Simulation summary

bare monoclinic HfO2(001), F atom (bonded to 2 Hf of the surface; F-surface Hf 2.05 to 2.19 Å) of reacted ClF3 (split into ClF (on O) and 2 × F (on Hf)), coverage 0.95 per nm²; r2SCAN ΔSCF on r2SCAN+rVV10 geometries (remark: not checked against measurements; the surface is metastable, as it has a lower form; other products may be lower); F 1s core-level shift vs. the mean of the 3 F atoms bonded to Cl in gas-phase ClF3 -1.96 eV; initial-state part of the F 1s BE shift, referenced to F bonded to Cl in gaseous ClF3, mean over 3 such atoms -0.83 eV; ΔE_FS(F 1s) relative to the mean over 3 F atoms bonded to Cl in gaseous ClF3 -1.13 eV